According to r²SCAN, Co(Si) in Hf3Si2 (space group P4/mbm, no. 127) (1 in 12) has a ΔE_sub of 2.11 eV.
According to r²SCAN, Hg(Ga) (site 2 of 2) in InGa2AlAs4 (space group Pm, no. 6) (1 in 8) has a ΔE_sub of 1.70 eV.
At the HSE06 level, Sr(Y) in BaYSe2F (space group P4/mmm, no. 123) (1 in 8) (remark: doubtful) shows a ΔE_sub of 2.98 eV.
According to MACE-MPA-0 (machine-learned potential), Hg(Ag) in YAgS2 (space group P2/m, no. 10) (1 in 8) has a ΔE_sub of 0.64 eV.